We ran MACE-MPA-0 (machine-learned potential) on alpha-stannous oxide (optimized starting from the Cmca phase) (remark: doubtful: it includes the strain energy of another functional's geometry) and found that its ΔE (vs. Cmc21 phase) is -121.5 meV atom⁻¹.